- zirconium silicate in F-43m, (110)-oriented surface, 8.8 Å thick film: PW91 electron affinity 4.78 eV
- Al2AsSb in R3m, (11-20)-oriented surface, 10.6 Å thick film: PBE0@PBE electron affinity 3.93 eV
- tantalum arsenide in I41md: DFT (PBEsol) formation energy -0.59 eV/atom
- LiBiCl4 in C2/m, two-dimensional structure, 2-layer: PBE+D3 electron affinity 4.37 eV